Calculated properties

Formula, Symmetry, System, Method, Remark, Result
ScVO₈Se₂, "P2₁/c, no. 14", Sc interstitial (Scᵢ), HSE06 hybrid DFT, -, (+/3+) CTL above the VBM 1.89 eV; (+/3+) CTL below the CBM 2.07 eV; (0/+) CTL above the VBM 2.45 eV; (0/+) CTL below the CBM 1.51 eV
monoclinic ZrO₂, "P2₁/c, no. 14", Ca–Ca defect pair (Ca_{Zr}–Ca_{Zr}), PBE0, the host may rearrange around Ca_Zr–Ca_Zr(0); the host may rearrange around Ca_Zr–Ca_Zr(-1), (−/0) CTL above the VBM 1.20 eV
Al₃Sr₃Ge₂SbO₁₄, "P321, no. 150", "Si atom occupying an Al lattice site (Si_{Al}), at the defect's most favorable μ limit", r2SCAN with HSE06 band edges, -, defect formation energy at the valence band maximum (q = +1) -2.95 eV; defect formation energy at the valence band maximum (q = -1) 5.98 eV
DyPS4, I41/acd, "(213) surface, ending in S (out of PS) over 2 S, S, 2 S, 2 Dy, P (out of PS) and P3S3", r2SCAN meta-GGA, -, perpendicular relaxation of the outermost sulfur atoms away from the slab's central plane -0.41 angstrom
Cu(C₄H₄N₂)(SCN), "P2₁, no. 4", "C vacancy (V_{C}), 2a site at x = 0.11, y = 0.85, z = 0.55, in equilibrium with the competing phases the host would decompose into", r2SCAN+rVV10 with HSE06 band edges, "Its formation energy is below zero at every Fermi level, so either the crystal takes up this defect in bulk, or a competing phase that would limit it isn't listed", defect formation energy at the valence band maximum (q = 0) -0.84 eV; defect formation energy at the valence band maximum (q = -2) 4.74 eV
α-Al₂O₃, "R-3c, no. 167", Li atom occupying an Al lattice site (Li_{Al}), PBE0, the host may rearrange around Li_Al(+2); the host may rearrange around Li_Al(+1), (+/2+) CTL above the VBM 0.63 eV
PbBi₄Te₇ (lead bismuth telluride), "P-3m1, no. 164", "(0001) facet, outermost layer Te, subsurface Bi, Te and Pb, from the bulk band edges", HSE06 hybrid DFT, -, ionization energy 5.28 eV
LaAuOSe, Cmme, "(023) surface, ending in Se over La", r2SCAN meta-GGA, -, average surface stress (f_xx + f_yy)/2 (positive in tension) -0.3 N/m
V₃Mn₂Ru intermetallic, "P4/mmm, no. 123", "(001) facet, outermost layer V, subsurface Mn, V and Mn", r2SCAN meta-GGA, -, work function φ 3.33 eV
A-type La₂O₃, -, vacancy–H defect pair (V_{La}–Hᵢ), r2SCAN meta-GGA, the host may rearrange around v_La–H_i(+1); the host may rearrange around v_La–H_i(0), (0/+) CTL above the VBM 0.27 eV
CaSb₂F₈(001) surface, "C2/m, no. 12", "outermost layer Sb, subsurface F, from the bulk band edges", r2SCAN+rVV10, -, ionization energy 6.98 eV
Ba3Sb2S7, C2/c, "Cl on S's site, site 8f at 0.25 0.1 0.63, in the growth that favours it most", r2SCAN+rVV10 with HSE06 band edges, further charges may be stable, E_form (E_F at midgap) 0.64 eV
Mg4Te3Se, P-4m2, "(001) surface, ending in half a plane of Mg over Se, from the bulk band edges", r2SCAN+rVV10, -, CBM depth below vacuum 4.60 eV
zinc-blende GaAs, F-43m, Mg on Ga's site next to a vacancy of Ga, HSE06 hybrid DFT, Mg_Ga–v_Ga can rearrange into a lower defect, (3−/2−) CTL above the VBM 0.86 eV; (3−/2−) CTL below the CBM 0.49 eV; (4−/3−) CTL above the VBM 1.20 eV; (4−/3−) CTL below the CBM 0.14 eV
tetragonal TiZn₂O₄, -, "N atom occupying an O lattice site (N_{O}), 8d site (0.02, 0.26, 0.25)", r2SCAN with HSE06 band edges, -, (+/3+) CTL above the VBM 0.78 eV; (+/3+) CTL below the CBM 3.38 eV; (0/+) CTL above the VBM 1.35 eV; (0/+) CTL below the CBM 2.81 eV; (−/0) CTL above the VBM 1.59 eV; (−/0) CTL below the CBM 2.57 eV
C14 Be₂Mo(10-11) surface, "P6₃/mmc, no. 194", "outermost layer half a plane of Mo, subsurface 2 Be and, on the other side, outermost layer half a plane of Mo, subsurface MoBe", r2SCAN meta-GGA, -, mean E_surf 3.34 J/m2; tensile surface stress averaged over both faces and all in-plane directions 2.0 N/m